Simulation summary

formula	space group	functional	result
La3Fe2Si7	Cmmm	DFT (r2SCAN)	occupation n_5d per La atom 2.5; occupied La 5d band center relative to the Fermi level -2.96 eV; occupation n_4f per La atom 0.2; occupied La 4f band center relative to the Fermi level -1.77 eV; occupation n_3d per Fe atom 7.0; occupied Fe 3d band center relative to the Fermi level -2.13 eV
FeNi8Si2	Immm, orthorhombic	DFT (r2SCAN)	occupation n_3d per Fe atom 6.5; occupied Fe 3d band center relative to the Fermi level -3.62 eV; occupation n_3d per Ni atom 8.9; occupied Ni 3d band center relative to the Fermi level -2.13 eV; occupation n_3p per Si atom 3.2; occupied Si 3p band center relative to the Fermi level -4.84 eV
Co3InY3	Cmcm, orthorhombic	DFT (r2SCAN)	occupation n_4d per Y atom 2.1; occupied Y 4d band center relative to the Fermi level -1.85 eV; occupation n_3d per Co atom 7.9; occupied Co 3d band center relative to the Fermi level -1.90 eV; occupation n_5s per In atom 1.2; occupied In 5s band center relative to the Fermi level -6.17 eV
Mo6Ta2V	C2/m, monoclinic	DFT (r2SCAN)	occupation n_5d per Ta atom 3.9; occupied Ta 5d band center relative to the Fermi level -2.36 eV; occupation n_3d per V atom 3.8; occupied V 3d band center relative to the Fermi level -1.61 eV; occupation n_4d per Mo atom 5.2; occupied Mo 4d band center relative to the Fermi level -2.52 eV
TlZn2PuCl8	R-3	r2SCAN+U	occupation n_6s per Tl atom 2.0; occupied Tl 6s band center relative to the valence band maximum -3.82 eV; occupation n_6p per Tl atom 0.6; occupation n_3d per Zn atom 10; occupied Zn 3d band center relative to the valence band maximum -5.94 eV; occupation n_6d per Pu atom 1.7
Ca2Ge4MnPt3	P-4m2, tetragonal	DFT (r2SCAN)	occupation n_3d per Mn atom 5.6; occupied Mn 3d band center relative to the Fermi level -3.06 eV; occupation n_5d per Pt atom 9.0; occupied Pt 5d band center relative to the Fermi level -3.94 eV; occupation n_4s per Ge atom 1.5; occupied Ge 4s band center relative to the Fermi level -9.06 eV
Au2Hf	I4/mmm, tetragonal	DFT (r2SCAN)	occupation n_5d per Hf atom 3.2; occupied Hf 5d band center relative to the Fermi level -3.55 eV; occupation n_5d per Au atom 9.5; occupied Au 5d band center relative to the Fermi level -5.84 eV
CaCoFeGe2	I-4m2, tetragonal	DFT (r2SCAN)	occupation n_3d per Fe atom 6.8; occupied Fe 3d band center relative to the Fermi level -2.79 eV; occupation n_3d per Co atom 7.9; occupied Co 3d band center relative to the Fermi level -2.01 eV; occupation n_4s per Ge atom 1.5; occupied Ge 4s band center relative to the Fermi level -9.19 eV
AuBaGe3Sr	Fmmm, orthorhombic	DFT (r2SCAN)	occupation n_5p per Ba atom 6.0; occupied Ba 5p band center relative to the Fermi level -13.84 eV; occupation n_5d per Au atom 9.7; occupied Au 5d band center relative to the Fermi level -5.14 eV; occupation n_4s per Ge atom 1.5; occupied Ge 4s band center relative to the Fermi level -8.88 eV
N4Na2ThU	P2/m, monoclinic	DFT (r2SCAN)	occupation n_6d per Th atom 1.8; occupied Th 6d band center relative to the valence band maximum -2.50 eV; occupation n_5f per Th atom 0.7; occupied Th 5f band center relative to the valence band maximum -1.42 eV; occupation n_6d per U atom 2.0; occupied U 6d band center relative to the valence band maximum -2.72 eV
MgBe2P2	P-3m1	DFT (r2SCAN)	occupation n_3p per P atom 4.1; occupied P 3p band center relative to the valence band maximum -3.43 eV
B2La2Rh5Sn	P4/mbm, tetragonal	DFT (r2SCAN)	occupation n_5s per Sn atom 1.3; occupied Sn 5s band center relative to the Fermi level -8.15 eV; occupation n_5p per Sn atom 2.7; occupied Sn 5p band center relative to the Fermi level -3.36 eV; occupation n_2p per B atom 2.3; occupied B 2p band center relative to the Fermi level -4.02 eV
NbTi3V8	R3m, rhombohedral	DFT (r2SCAN)	occupation n_3d per Ti atom 2.8; occupied Ti 3d band center relative to the Fermi level -0.93 eV; occupation n_4d per Nb atom 4.4; occupied Nb 4d band center relative to the Fermi level -1.35 eV; occupation n_3d per V atom 4.0; occupied V 3d band center relative to the Fermi level -1.14 eV
Al2BaSi2	I4/mmm, tetragonal	DFT (r2SCAN)	occupation n_5p per Ba atom 6.0; occupied Ba 5p band center relative to the Fermi level -13.91 eV; occupation n_3p per Al atom 2.0; occupied Al 3p band center relative to the Fermi level -4.78 eV; occupation n_3p per Si atom 3.4; occupied Si 3p band center relative to the Fermi level -2.55 eV
FeLa4Si	P-1, triclinic	DFT (r2SCAN)	occupation n_3p per Si atom 2.9; occupied Si 3p band center relative to the Fermi level -1.79 eV
trigonal barium silicide	-	DFT (r2SCAN)	occupation n_5p per Ba atom 5.9; occupied Ba 5p band center relative to the Fermi level -13.82 eV; occupation n_3p per Si atom 3.2; occupied Si 3p band center relative to the Fermi level -3.48 eV